calcium fluoride (CaF2) (Fm-3m), Si on the Ca site (Si_Ca); hybrid DFT (HSE06); zero-phonon line energy E_ZPL for capture of a hole by the defect with charge -1: 7.89 eV; Franck-Condon shift dFC for capture of a hole by a center of charge -1: 2.47 eV; mean energy of the phonons coupled to hole capture by a centre of charge -1: 38 meV; lower bound on the HR factor for hole capture at charge -1: 65.9; ΔEb (classical, nonradiative hole capture, q = -1): 2.96 eV; PL peak position for radiative hole capture by the -1 charge state: 5.41 eV
CH3CCH2(ads) → CH2CCH2(ads) + H(ads) on the Co(0001) surface; RPBE//rev-vdW-DF2 (remark: not checked against measurements; the program warned about an electronic state); energy of reaction with all species adsorbed separately: 0.21 eV
niobium (Nb) (Im-3m), CTB on (112), after shear displacement parallel to the boundary plane, starting from the ideal structure; LDA on r2SCAN geometries (remark: not checked against measurements); fault energy per unit area: 273 mJ/m²
GaN (space group P63mc) doped with 2.7×10²¹ cm⁻³ Mg (6.25% of the Ga sublattice), periodic neutral impurities, r2SCAN lattice of the undoped host, spin-orbit coupling neglected; LAK on r2SCAN geometries (remark: not checked against measurements); spectral weight retained by the unfolded band at EF: 68 %; magnesium admixture in the band at the Fermi energy: 1.9 %; band weight on replaced host atom (undoped, at FS): 1.5 %
amorphous gallium zinc oxide with an atomic Ga:Zn ratio of 5:1, O atom (bonded to 3 Ga; 3.74 Å from the defect) at interstitial H (charge -1; as a hydroxyl; nearest metals Ga at 2.3 Å, Zn at 2.8 Å, Ga at 3.0 Å, Ga at 3.1 Å and Ga at 3.1 Å); DFT (r2SCAN) (remark: such values missed their lab check; a learned potential made the glass; metals trap two of the electrons, and in HSE06 such forms are almost never as stable as charge +1); electric quadrupole coupling constant C_Q of the O-17 nucleus: 6.88 MHz; electric field gradient asymmetry parameter: 0.26
HF2⁻-induced rupture of the Si–H bond of Si(OH)F2-H in aqueous media, 3 additional explicit water molecules, 1 M etchant, associative mechanism; DLPNO-CCSD(T)/CBS//B3LYP-D4 plus ωB97M-V/SMD solvation (remark: this method missed its lab check); Gibbs free energy barrier at 25 °C (largest rise from the reactants or any preceding minimum, including off-path minima): 61.5 kJ/mol; log10 k (Eyring, per bond, k in s⁻¹, 25 °C, 1 M etchant): 2.0
the gas-phase dissociative electron attachment e⁻ + BCl2(NMe3) → BCl2⁻ + NMe3; CCSD(T)//ωB97X-D3(BJ) (remark: not checked against measurements); Eth (thermochemical, 0 K): 0.09 eV
pristine Cu(111), reaction [C2H5S]* + Ru(tmm)(CO)3 → [C2H5S]Ru(tmm)(CO)2* + CO (Ru(tmm)(CO)3 = tricarbonyl(trimethylenemethane)ruthenium) at a full inhibitor layer of ethanethiol (bound by EtSH → C2H5S* + ½ H2; 6.1 per nm²), lateral cell area 1.48 nm², under 10 Pa of gas; transition-state theory on r2SCAN+rVV10 (remark: not checked against measurements; an upper limit; from a constrained structure, not a true saddle; other bonds change too; the final products' energy is unknown; the true top may be higher; with estimated vibrations); base-10 logarithm of the per-site net rate in s⁻¹ at 150 °C, assuming no competing reactions: -26.6; base-10 logarithm of the per-site net rate in s⁻¹ at 250 °C, assuming no competing reactions: -21.6; base-10 logarithm of the per-site net rate in s⁻¹ at 350 °C, assuming no competing reactions: -18.1
indium–lanthanum neutral-atom pair in isolation, lowest-energy electronic solution found, head-on encounter, energy as ECM; scalar-relativistic ωB97M-V (remark: not checked against measurements); distance of closest approach at 1000 eV: 0.736 Å; distance of closest approach at 3000 eV: 0.532 Å
reaction Hf(CH3)2(Cp)* → Hf(CH3)(Cp)* + CH3* on Si-terminated HfSi(210) (axes b < c < a); harmonic transition-state theory on rev-vdW-DF2 (remark: this method missed its lab check on barriers); log10 k_fwd (s⁻¹) at 200 °C: 4.8; log10 k_fwd (s⁻¹) at 300 °C: 6.2; log10 k_fwd (s⁻¹) at 400 °C: 7.2; base-10 logarithm of the per-site reverse rate constant in s⁻¹ at 300 °C and unit coverages: 9.2
single Pt adatom on clean TiN(100); RPBE (remark: the same calculation in r2SCAN+rVV10 missed its lab check on metal adatoms; the program warned about an electronic state); adsorption energy referenced to the isolated gas-phase atom (negative if bound): -3.393 eV
polar dissociation of an isolated GaF(OH) molecule to Ga(OH)⁺ and F⁻ by electron impact; B2GP-PLYP-D3(BJ)//ωB97X-D3(BJ) (remark: not checked against measurements); Eth (thermochemical, 0 K): 9.42 eV